DFT results

Calculations on YCd₄SbO₄ (P4/mmm, No. 123) (under an applied pressure of 2.5 GPa) with PBE yield a lattice constant a of 4.706 Å, a cell parameter along the c axis of 8.082 Å, a D_calc of 6.720 g/cm3, a mean nearest-neighbour (NN) spacing of 2.326 Å, a minimum distance from Sb to its nearest neighbors of 2.941 Å and a first-shell Sb bond distance (max.) of 2.941 Å.